Simulation summary

LaNi6Si4 (space group P-6m2, hexagonal), neutral vacant silicon site (Va_Si) (9-fold site), 33-atom cell | HISS | average DOS within approximately ±0.4 eV of the Fermi level 0.381 states/eV per atom
AlPd4Sr2Zn3 (space group P-4m2, tetragonal), substitutional indium on the aluminum site (In_Al), 1 in 4 | r2SCAN+SOC | average DOS within approximately ±0.4 eV of the Fermi level 0.394 states/eV per atom
Ti4N2PSb (space group P-6m2) | r2SCAN | average DOS within approximately ±0.4 eV of the Fermi level 0.524 states/eV per atom
ZrTiSe4 (space group C2/m), neutral Se vacancy (next to 2 Ti and 1 Zr), 36-atom cell | HSE06+D3(BJ) | average DOS within approximately ±0.4 eV of the Fermi level 0.281 states/eV per atom